First-principles data

[HSE06 hybrid DFT] MgSc2Sn [P4/mmm]: bulk modulus B = 67 GPa
[DFT (PBEsol)] CdHg5Se2Te4 [Cm]: bulk modulus B = 44 GPa
[DFT (PBEsol)] CoFe8 [I4/mmm]: bulk modulus B = 317 GPa
[PET-OMAD-S (machine-learned potential)] IrRhCuGa [F-43m]: bulk modulus B = 220 GPa
[PET-OMat-S (machine-learned potential)] Zn4TaNbN6 [C2]: bulk modulus B = 146 GPa
[DFT (PBEsol)] BaCuZnGa [R3m]: bulk modulus B = 50 GPa
[PET-OMat-S (machine-learned potential)] Sc2ZrN3 [P-3m1]: bulk modulus B = 208 GPa
[DFT (PBEsol)] Pb2CdSeS2 [C2/c] (remark: doubtful: it relaxed to a cell whose proportions differ from the given one's by over 8%): bulk modulus B = 61 GPa
[MACE-MPA-0 (machine-learned potential)] TiRhNiAl [F-43m]: bulk modulus B = 170 GPa
[DFT (PBEsol)] HfVN2 [P-6]: bulk modulus B = 287 GPa
[DFT (PBEsol)] Hg4RhNi [I4/mmm]: bulk modulus B = 105 GPa
[PET-OMat-S (machine-learned potential)] TiVB4 [Immm]: bulk modulus B = 268 GPa
[DFT (PBEsol)] NiZnAl4 [I41/amd]: bulk modulus B = 99 GPa
[r2SCAN meta-GGA] Mg2Cd2Hg2TeS5 [C2]: bulk modulus B = 54 GPa
[DFT (PBEsol)] V4CN3 [Pmm2]: bulk modulus B = 346 GPa
[MACE-MPA-0 (machine-learned potential)] CaSiP2O8 [C2/m]: bulk modulus B = 85 GPa